Compound & Symmetry & Method & Formation energy [eV/atom] \\
\hline
cubic CsSiCl$_{3}$ & Pm$\bar{3}$m & r2SCAN+rVV10 & -1.4 \\
monoclinic Ga$_{2}$O(SO$_{4}$)F$_{2}$ & Cc & r2SCAN meta-GGA & -2.0 \\